Calculated properties

PBEsol on HSE06 geometries gives a complex of As substituting for Si and a vacant C site in 4H-silicon carbide (4H polytype, charge 0, spin 1/2, on the hexagonal site of Si and the quasi-cubic site of C, about Cs symmetry, nucleus: C with 4 Si at 1.87 to 1.90 Å, 1.88 Å from the atom with the most spin, mean of 2 alike) an isotropic ¹³C hyperfine coupling a of 24.5 MHz, an axial ¹³C hyperfine coupling b (A∥ = a + 2b) of 3.36 MHz and a net spin on the atom (in its Voronoi cell) of 0.040 electrons.
transition-state theory on r2SCAN+rVV10 gives the reaction Ru(tmm)(CO)3 → Ru(tmm)(CO)2* + CO (Ru(tmm)(CO)3 = tricarbonyl(trimethylenemethane)ruthenium) at a full inhibitor layer of butanethiol (bound by BuSH + OH* → C4H9S* + H2O; 3.3 per nm²) on amorphous HfO2 with 6.7 OH per nm² (1.19 nm² cell, gas at 10 Pa) (remark: not checked against measurements; a structure isn't fully relaxed; from a constrained structure, not a true saddle; one patch of a glass that a learned potential made; the final products' energy is unknown; with estimated vibrations) a log10 of the net rate per site in s⁻¹, ignoring competing reactions (150 °C) of -38.5, a log10 of the net rate per site in s⁻¹, ignoring competing reactions (250 °C) of -31.3 and a log10 of the net rate per site in s⁻¹, ignoring competing reactions (350 °C) of -26.3.
DFT (r2SCAN) predicts that polar orthorhombic (Pca21) Hf0.5Zr0.5O2 with Y on 6.25% of the cation sites and compensating vacancies on 1.56% of the O sites ((111) film at 0% biaxial strain, one quasi-random Hf15Zr15Y2O63 cell, uniform polarization reversal with the polar and spacer layers swapping roles) (remark: the same calculation in r2SCAN+rVV10 missed its lab check; real films switch at far lower fields) has an intrinsic coercive field from the path's steepest slope (forward) of 10.5 MV/cm and an intrinsic coercive field from the path's steepest slope (backward) of 8.3 MV/cm.
r2SCAN ΔSCF on HSE06 geometries gives a Ga atom (bonded to 4 N at 1.94 to 1.95 Å; 6.1 Å into the GaN from the interface at the Ga face (0001) of GaN) in a stack of Al2O3/GaN(0001) (remark: atoms' shifts narrowly missed their lab check; one small model of the interface; the glass has partly ordered) a core-level Ga 2p binding-energy shift (relative to the mean line inside the GaN) of 0.00 eV.